DFT results

* Al$_4$Ni$_3$(001) slab [C2/m, #12], d$_{slab}$ = 9.1 Å: LDA E$_{vac}$ − E$_F$ 4.51 eV
* TlCu$_2$Te$_2$(100) slab [I4/mmm, #139], d$_{slab}$ = 7.8 Å: LDA E$_{vac}$ − E$_F$ 5.15 eV
* TiNiSi4 [R-3m], (11-20) surface, 7.3 Å film: PBE E$_{vac}$ − E$_F$ 4.38 eV
* Cu$_2$BaAs$_2$(100) slab [I4/mmm, #139], d$_{slab}$ = 10.5 Å: rev-vdW-DF2 E$_{vac}$ − E$_F$ 4.07 eV
* ZnCuS$_2$(11$\bar{2}$0) slab [P3m1, #156], d$_{slab}$ = 5.5 Å: PBE E$_{vac}$ − E$_F$ 5.88 eV
* HfSTe, freestanding sheet: PBE (remark: doubtful) E$_{vac}$ − E$_F$ 4.69 eV
* Zr$_2$SiGe(010) slab [P2$_1$/m, #11], d$_{slab}$ = 3.9 Å: rev-vdW-DF2 E$_{vac}$ − E$_F$ 4.10 eV
* AlAg(001) slab [I4$_1$/amd, #141], d$_{slab}$ = 6.3 Å: WC E$_{vac}$ − E$_F$ 4.41 eV
* BiSn(100) slab [I$\bar{4}$m2, #119], d$_{slab}$ = 9.3 Å: LDA E$_{vac}$ − E$_F$ 4.46 eV
* Td-IrTaTe$_4$, freestanding sheet, 1 layer thick: LDA E$_{vac}$ − E$_F$ 4.46 eV
* MgS, (001) surface slab, thickness of about 10 Å, with substitution of the outermost Mg by Mn: PBE E$_{vac}$ − E$_F$ 4.09 eV
* Mo$_2$ZrHfC$_4$(010) slab [C2/m, #12], d$_{slab}$ = 7.9 Å: PBEsol E$_{vac}$ − E$_F$ 3.73 eV
* WC-type NbN(11$\bar{2}$0) slab, d$_{slab}$ = 8.9 Å: PBE E$_{vac}$ − E$_F$ 4.09 eV; vs measured: NbN (phase not stated): work function 3.92 eV
* Ta$_4$ZrC$_5$(100) slab [C2/m, #12], d$_{slab}$ = 13.7 Å: PBEsol E$_{vac}$ − E$_F$ 4.46 eV; vs measured: Ta0.8Zr0.2C (alloy): work function 4.01 eV (polycrystal, 1800 K, effective work function for A = 120 A/cm2/K2, vacuum hot-pressed, thermionic emission)
* FeNiB [Ima2], (010) surface, 10.0 Å film: vdW-DF-cx E$_{vac}$ − E$_F$ 3.72 eV
* Pb$_4$Pt(001) slab [Ccce, #68], d$_{slab}$ = 6.7 Å: optB88-vdW E$_{vac}$ − E$_F$ 3.84 eV